Calculations on an O atom (bonded to 3 In; 2.87 Å from the defect) at interstitial H (charge -1; as a hydroxyl; nearest metals Zn at 2.3 Å, Ga at 2.3 Å, In at 2.6 Å, In at 2.8 Å and In at 2.8 Å) in low-density amorphous InGaZnO₄ (4.75 g/cm³) with HSE06 on r2SCAN geometries (remark: such values missed their lab check; a learned potential made the glass; it may ionize in a larger cell; metals trap two of the electrons, and in HSE06 such forms are almost never as stable as charge +1; includes a lasting rearrangement of the glass) yield a quadrupole coupling C_Q of ¹⁷O of 6.01 MHz.